Computed values

* InB3N4 (P-43m), at 12 GPa: DFT-PBEsol volume per atom 7.7 Å3/atom